crystal; case; theory; result
first transition state in the aqueous cleavage of the Ge-Ge bond of Ge(OH)2-Ge on an edge of a ten-atom cage cut from germanium and capped with H, as on a (100) face (a cluster model of germanium) by HF; "3 further explicit waters, etchant at 1 mol/L, associative path; at this point: Ge-F forms and 2 H transfers"; B3LYP-D4/C-PCM; "germanium–germanium separation along the bond to the leaving group 2.462 Å; modulus of the imaginary frequency ωi 643 1/cm; interatomic distance r(Ge-F) for the developing bond 2.203 Å; ∠(incoming group···central atom–leaving group) 84 degrees"
third intermediate in the aqueous oxidation of the Ge-Ge bond of GeF3-GeH3 (a cluster model of germanium) by H2O2; "3 further explicit waters, etchant at 1 mol/L, multistep oxidation; at this point: with the bond broken and nothing in its place"; B3LYP-D4/C-PCM; germanium–germanium separation along the bond to the leaving group 6.308 Å
first transition state in the aqueous cleavage of the Ge-Ge bond of Ge(GeH3)F2-GeH3 (a cluster model of germanium) by water; "3 further explicit waters, in pure water, direct path with no adduct; at this point: Ge-O forms, Ge-Ge breaks and H transfer"; B3LYP-D4/C-PCM; "germanium–germanium separation along the bond to the leaving group 3.613 Å; modulus of the imaginary frequency ωi 60 1/cm; interatomic distance r(Ge-O) for the developing bond 1.802 Å; ∠(incoming group···central atom–leaving group) 67 degrees"
second transition state in the aqueous cleavage of the Ge-Ge bond of GeH(GeH3)(SiH3)-GeH3 (a cluster model of SiGe) by water; "3 further explicit waters, in pure water, direct path with no adduct; at this point: Ge-O breaks and H transfer"; B3LYP-D4/C-PCM; "germanium–germanium separation along the bond to the leaving group 4.048 Å; modulus of the imaginary frequency ωi 1050 1/cm"
first transition state in the aqueous cleavage of the Ge-Ge bond of GeH2(GeH3)-GeH3 (a cluster model of germanium) by H3PO4; "3 further explicit waters, etchant at 1 mol/L, direct path with no adduct; at this point: Ge-O forms, Ge-Ge breaks and H transfer"; B3LYP-D4/C-PCM; "germanium–germanium separation along the bond to the leaving group 3.558 Å; modulus of the imaginary frequency ωi 109 1/cm; interatomic distance r(Ge-O) for the developing bond 1.915 Å; ∠(incoming group···central atom–leaving group) 166 degrees"
second transition state in the aqueous cleavage of the Ge-Ge bond of GeH2F-GeH3 (a cluster model of germanium) by HF2⁻; "3 further explicit waters, etchant at 1 mol/L, associative path; at this point: Ge-F forms, Ge-Ge breaks and H transfer"; B3LYP-D4/C-PCM; "germanium–germanium separation along the bond to the leaving group 3.838 Å; modulus of the imaginary frequency ωi 100 1/cm; interatomic distance r(Ge-F) for the developing bond 2.401 Å; ∠(incoming group···central atom–leaving group) 93 degrees"
second transition state in the aqueous oxidation of the Ge-Ge bond of Ge(GeH3)(OH)2-GeH3 (a cluster model of germanium) by peracetic acid; "3 further explicit waters, etchant at 1 mol/L, multistep oxidation; at this point: Ge-O forms, Ge-Ge breaks and O-O breaks"; B3LYP-D4/C-PCM; "germanium–germanium separation along the bond to the leaving group 2.563 Å; modulus of the imaginary frequency ωi 489 1/cm"
the transition state in the aqueous oxidation of the Ge-Ge bond of GeH2(GeH3)-GeH3 (a cluster model of germanium) by H2O2; "3 further explicit waters, etchant at 1 mol/L, one-step oxidation; at this point: 2 Ge-O bonds form, Ge-Ge breaks, O-O breaks and 4 H transfers"; B3LYP-D4/C-PCM; "germanium–germanium separation along the bond to the leaving group 2.622 Å; modulus of the imaginary frequency ωi 531 1/cm; interatomic distance r(Ge-O) for the developing bond 2.316 Å; ∠(incoming group···central atom–leaving group) 57 degrees"
the first transition state in the aqueous oxidation of the Ge-Ge bond of GeH(GeH3)(OH)-GeH3 (a cluster model of germanium) by H2O2; "3 further explicit waters, etchant at 1 mol/L, multistep oxidation; at this point: Ge-O forms and 2 H transfers"; B3LYP-D4/C-PCM; "germanium–germanium separation along the bond to the leaving group 2.433 Å; modulus of the imaginary frequency ωi 400 1/cm; interatomic distance r(Ge-O) for the developing bond 2.417 Å; ∠(incoming group···central atom–leaving group) 84 degrees"
second transition state in the aqueous cleavage of the Ge-Ge bond of GeH2(OH)-GeH3 (a cluster model of germanium) by F⁻; "3 further explicit waters, etchant at 1 mol/L, associative path; at this point: Ge-Ge breaks"; B3LYP-D4/C-PCM; "germanium–germanium separation along the bond to the leaving group 3.861 Å; modulus of the imaginary frequency ωi 58 1/cm"